At the r²SCAN+rVV10 level, the etch reaction InF3(s) + 3 Hdmae(g) → In(dmae)3(g) + 3 HF(g) (dmae = 2-dimethylaminoethoxide) of InF₃ (bulk) (R-3c) shows an overall reaction energy per atom removed of 2.72 eV.
According to RPBE//r²SCAN+rVV10, the Pd(111) surface carrying 15.3 adsorbed bromine atoms per nm², with no termination before adsorption (0.79 nm² slab cell) (remark: a rebuilt layer, which a real surface needn't reach; its electronic state is in doubt; r2SCAN+rVV10 missed its lab check on level shifts; r2SCAN+rVV10's magnetism here may be an artefact) has a work function of 5.31 eV and a change in work function from the unmodified surface of 0.29 eV.
At the HSE level, Mg_Si-V_C in 4H-silicon carbide (P6₃mc, hexagonal) (ground-state structure at each charge state q) (remark: its two charges lie on unlike sites or axes; not checked against measurements) shows a transition level above valence band (+1/0) of 0.37 eV, a pressure coefficient of the transition level's height above the valence band (+1/0) of 0 meV/GPa and a pressure coefficient of the transition level's depth below the conduction band (+1/0) of 2 meV/GPa.
At the transition-state theory on RPBE with PBEsol's prefactor level, a single Zn atom adsorbed at the B step edge (triangular microfacet) of Rh(111) (remark: the same calculation in r2SCAN+rVV10 missed its lab check on barriers) shows a rate per path of descending the step by a hop (25 °C) of 2.1e+07 s⁻¹, a rate per path of descending the step by a hop (100 °C) of 2.2e+08 s⁻¹, a rate per path of descending the step by a hop (250 °C) of 3.2e+09 s⁻¹ and a rate per path of descending the step by a hop (400 °C) of 1.4e+10 s⁻¹.